{"compound": "BaAgPO4", "space_group": "P-42c", "method": "PBEsol+D3", "remark": "doubtful: it includes the strain energy of another functional's geometry", "ΔEf [eV atom⁻¹]": -2.05}
{"compound": "Zr4GaSnC2", "space_group": "P-6m2", "method": "SevenNet-l3i5 (machine-learned potential)", "ΔEf [eV atom⁻¹]": -0.78}
{"compound": "Ni9GaGe2", "space_group": "I4/mmm", "system": "I4/mmm order with 67% unlike pairs", "method": "DFT-r2SCAN", "ΔEf [eV atom⁻¹]": -0.27}
{"compound": "Mg2BO3F", "space_group": "R-3c", "method": "DFT-HSE06", "ΔEf [eV atom⁻¹]": -2.92}
{"compound": "BaGa2Al2O7", "space_group": "R32", "method": "DFT-PBEsol", "ΔEf [eV atom⁻¹]": -2.35}
{"compound": "Sc5Sb4S", "space_group": "I4/mmm", "method": "DFT-r2SCAN", "ΔEf [eV atom⁻¹]": -1.29}
{"compound": "Sr3PtAl2InGe2", "space_group": "Amm2", "method": "rMS-RPBEl", "remark": "doubtful: it includes the strain energy of another functional's geometry", "ΔEf [eV atom⁻¹]": -0.56}
{"compound": "TiSn3S4Te4", "space_group": "C2", "method": "SCAN", "remark": "doubtful: it includes the strain energy of another functional's geometry", "ΔEf [eV atom⁻¹]": -0.44}
{"compound": "SrRuCoO6", "space_group": "P-31m", "method": "DFT-r2SCAN", "remark": "doubtful: it includes the strain energy of another functional's geometry", "ΔEf [eV atom⁻¹]": -1.51}
{"compound": "Pb2Al2O5", "space_group": "Immm", "method": "DFT-HSE06", "remark": "doubtful: it includes the strain energy of another functional's geometry", "ΔEf [eV atom⁻¹]": -1.83}
{"compound": "Ta2NbS4", "space_group": "Pm", "method": "optPBE-vdW", "ΔEf [eV atom⁻¹]": -1.15}
{"compound": "TaW3SSe7", "space_group": "P3m1", "method": "SCAN+rVV10", "remark": "doubtful: it includes the strain energy of another functional's geometry", "ΔEf [eV atom⁻¹]": -0.62}